Computed values

We ran r²SCAN on yttrium and vanadium co-doped tetragonal-phase ZrO2 (P42/nmc), at 9.38% and 9.38% of cation sites, respectively (stress-free, one quasi-random Zr26Y3V3O64 cell) (remark: not checked against measurements) and found that its calculated band gap (counting any defect levels) is 2.5 eV. When Hf0.25Zr0.75O2:Ca (Pca2₁, 3.12% cation-site substitution, 1.56% of O sites vacant for charge balance) (stress-free, one quasi-random Zr24Hf7CaO63 cell, uniform polarization reversal with oxygen crossing the cation planes, through Pbcm) is calculated with HSE06 on r2SCAN+rVV10 geometries, the calculated band gap (at the transition state) is 4.7 eV. When vacancy-compensated Na-doped HfO2 (monoclinic, P21/c) with 6.25% Na on cation sites and 4.69% vacancies on O sites (stress-free, one quasi-random Hf30Na2O61 cell) is calculated with HSE06 (remark: not checked against measurements), the calculated band gap (counting any defect levels) is 5.3 eV. When polar orthorhombic (Pca21) ZrO2 with Ca on 6.25% of the cation sites and compensating vacancies on 3.12% of the O sites (clamped to the polar phase's (001) plane at +2% biaxial strain, in its own lowest orientation, one quasi-random Zr30Ca2O62 cell) is calculated with PBEsol (remark: not checked against measurements), the calculated band gap (counting any defect levels) is 3.6 eV. We ran HSE06 on r2SCAN+rVV10 geometries on wurtzite GaN co-doped with Ca (16.7% of cation sites) and Ti (16.7% of cation sites) ((0001) film at +2% biaxial strain, one quasi-random Ga32Ca8Ti8N48 cell, lowest unconstrained path found for polarization reversal in 48 formula units) and found that its calculated band gap (at the transition state) is 2.6 eV. When antipolar orthorhombic (Pbca) Hf0.5Zr0.5O2 doped with 12.5 cat.% Gd, charge-compensated by oxygen vacancies on 3.12% of the O sites (clamped to the polar phase's (001) plane at 0% biaxial strain, in its own lowest orientation, one quasi-random Hf14Zr14Gd4O62 cell) is calculated with HSE06 on r2SCAN+rVV10 geometries (remark: not checked against measurements; 4f levels left out), the calculated band gap (counting any defect levels) is 5.3 eV. When B3-type ZnS with Cd at 33.3% cation-site occupancy (stress-free, one quasi-random Zn32Cd16S48 cell) is calculated with LDA (remark: the same calculation in HSE06 missed its lab check), the calculated band gap (counting any defect levels) is 1.6 eV. We ran HSE06 on r2SCAN+rVV10 geometries on wurtzite ZnS doped with 33.3% Mg on the cation sites (stress-free, one quasi-random Zn32Mg16S48 cell, lowest unconstrained path found for polarization reversal in 48 formula units) and found that its calculated band gap (at the transition state) is 3.6 eV. We ran HSE06 on r2SCAN+rVV10 geometries on a bilayer of ZrSSe (Se-Zr-S from the bottom) on GaSe in AbbA CbA stacking (sites lettered from the bottom, anions in capitals, strained to a common lattice) (remark: not checked against measurements) and found that its calculated band gap is 1.2 eV. When anatase TiO2 co-doped with 1 Al and 1 V on Ti sites per 16 formula units (lowest arrangement found, stress-free, space group Pm) is calculated with HSE06 on r2SCAN+rVV10 geometries (remark: not checked against measurements), the calculated band gap is 3.4 eV. When non-centrosymmetric orthorhombic HfO2 (Pca2_1) with a cation-site Y fraction of 12.5%, a compensating O-site vacancy fraction of 3.12% and dopant clustering on adjacent sites (stress-free, Hf28Y4O62 cell) is calculated with HSE06 on r2SCAN+rVV10 geometries (remark: not checked against measurements), the calculated band gap (counting any defect levels) is 5.6 eV. We ran PBEsol on NaTaO3 perovskite ((110) film at 0% biaxial strain, space group P-1) (remark: not checked against measurements) and found that its calculated band gap is 2.7 eV.